| formula | method | remark | thermodynamic threshold (T = 0 K) [eV] |
|---|---|---|---|
| gas-phase dissociative ionization e⁻ + TiCl2(OEt) → TiCl(OEt)⁺ + Cl + 2 e⁻ | r²SCAN-D4//ωB97X-D3(BJ) | not checked against measurements | 11.83 |
| dissociative ionization of gaseous TaClBr into TaBr + Cl⁺ + 2 e⁻ by electron impact | PBE0-D3(BJ)//ωB97X-D3(BJ) | not checked against measurements; includes a large, rough spin-orbit shift; a ground state's spin is unsure | 18.28 |
| the gas-phase dissociative ionization e⁻ + Ni(C2H4)(CO) → Ni(CO)⁺ + C2H4 + 2 e⁻ | PBE0-D3(BJ)//ωB97X-D3(BJ) | not checked against measurements | 9.05 |
| the gas-phase ion-pair formation e⁻ + ZnFCl → ZnCl⁺ + F⁻ + e⁻ | CCSD(T)//ωB97X-D3(BJ) | not checked against measurements | 10.81 |